Computed values

compound, symmetry, case, method, remark, result
LaTh3Al8, Cmcm, -, r2SCAN meta-GGA, -, volume 23 Å³ per atom
Cu2PdGeO4, "C2/m, monoclinic", -, r2SCAN meta-GGA, -, volume 12 Å³ per atom
YTiSb, "P4/nmm, tetragonal", -, r2SCAN+rVV10, -, largest atomic moment 0.89 μB; magnetisation 0.00 T; size of the spin polarisation at Fermi level 0.00 %; lead of parallel spins over the best other order -8 meV per magnetic atom
Sr2ThGe4O12, "P4/nbm, tetragonal", -, r2SCAN meta-GGA, -, bulk modulus 114 GPa
AuTaO4, "Cmmm, orthorhombic", -, r2SCAN meta-GGA, -, magnetic moment 0.0 μB per atom
L12 PdCu3(111) surface, -, -, RPBE, "on (111), next to Pd", barrier to splitting gaseous H2 in RPBE 0.34 eV; transition-state energy for splitting H2 in RPBE 0.34 eV
Rh7CuGe8(011) surface, "Pm, monoclinic", -, r2SCAN meta-GGA, "on the first side of (011), next to Rh", barrier to splitting adsorbed H2 in r2SCAN 0.06 eV; transition-state energy for splitting H2 in r2SCAN -0.06 eV
Cs3RbLi3Te3, "P4/nmm, tetragonal", -, r2SCAN+rVV10, -, volume 40 Å³ per atom
CeTh7O16(111) surface, "Fm-3m, cubic", -, r2SCAN meta-GGA, with the H2O split, adsorption energy of H2O -0.81 eV
Sr4Ru3O12, R-3, -, r2SCAN meta-GGA, -, magnetic moment 0.1 μB per atom
epsilon-Ag3Sn, Pmmn, -, r2SCAN meta-GGA, -, magnetic moment 0.0 μB per atom
HoScRe3Os, "P63mc, hexagonal", face: (1 0 0), r2SCAN meta-GGA, -, surface energy of the lowest termination of (100) 1.85 J/m²; work function of the lowest termination of (100) 3.09 eV
tricalcium silicate, "P4/ncc, tetragonal", -, r2SCAN meta-GGA, -, calculated band gap 4.7 eV
Ce2MnN3, Immm, -, DFT (PBEsol), -, magnetic moment 0.0 μB per atom
CsLiB2C14, "Pmm2, orthorhombic", -, r2SCAN meta-GGA, -, bulk modulus 114 GPa
BaSr3Te2Se2(112) surface, "P4/nmm, tetragonal", -, r2SCAN meta-GGA, -, surface energy 0.4 J/m²
RbTi3N4, "P63/mmc, hexagonal", -, r2SCAN meta-GGA, -, formation energy -1.5 eV per atom
BaSc4GeN3, "Cmcm, orthorhombic", -, r2SCAN meta-GGA, -, density 4.60 g/cm³; energy above competing phases 63 meV/atom; cohesive energy 5.68 eV/atom; states at Fermi level 0.17 per eV per atom
VBO4, I-4, (100) surface, band alignment in G0W0 (on r2SCAN's bands), -, ionisation energy by G0W0 10.34 eV; electron affinity by G0W0 at the most stable face 5.00 eV
Li4Cu2SbP(100) surface, "Pmn21, orthorhombic", -, r2SCAN meta-GGA, -, ionization energy 3.8 eV
K2Au2TiTe4, "I222, orthorhombic", -, r2SCAN+rVV10, -, volume 32 Å³ per atom
Ti3W10C13, P-6, -, r2SCAN meta-GGA, -, volume 10 Å³ per atom
Be4ZrN4, "Pnma, orthorhombic", -, r2SCAN meta-GGA, -, magnetic moment 0.0 μB per atom
Ir3BeGa2, "P4mm, tetragonal", -, r2SCAN meta-GGA, -, formation energy -0.5 eV per atom